DFT results

La2RhPt9 (space group Cmmm) | r2SCAN | formation energy per atom: -0.8 eV/atom
Li3NbO4 (space group I4/mmm) | r2SCAN | formation energy per atom: -2.6 eV/atom
CuRhLaCa (space group Amm2) | r2SCAN | formation energy per atom: -0.4 eV/atom
KCeRhS3 (space group P21/m) | r2SCAN+rVV10 | formation energy per atom: -1.5 eV/atom
PuBa₂O₆ (space group C2/m) | r2SCAN | formation energy per atom: -2.6 eV/atom
PaLa₂NaS₆ (space group R3) | r2SCAN+rVV10 | formation energy per atom: -2.1 eV/atom
Ru₃Ba₆O₁₂Cl₂ (space group P3̄m1) | r2SCAN | formation energy per atom: -2.3 eV/atom
K4CaCe3S8 (space group R-3m) | r2SCAN+rVV10 | formation energy per atom: -2.1 eV/atom
Cu₂Pt₃Cr (space group Cmmm) | r2SCAN | formation energy per atom: -0.3 eV/atom
Cs₆Si₂OS₆ (space group P2₁/c) | r2SCAN+rVV10 | formation energy per atom: -1.6 eV/atom
Ag3CuO2 (space group R-3m) | r2SCAN | formation energy per atom: -0.3 eV/atom
SiH2Br2 (space group Fdd2) | r2SCAN+rVV10 | formation energy per atom: -0.5 eV/atom
LaCoIn (space group C2/m) | r2SCAN | formation energy per atom: -0.3 eV/atom
lanthanum selenate (space group C2/c) | r2SCAN | formation energy per atom: -1.7 eV/atom [expt.: La2(SeO4)3 (phase not stated): formation enthalpy = -688.2 kcal/mol (298 K)]
Bi₃SnSb₄ (space group Amm2) | r2SCAN+rVV10 | formation energy per atom: 0.0 eV/atom
ReRa₂F₈ (space group C2/m) | r2SCAN | formation energy per atom: -3.3 eV/atom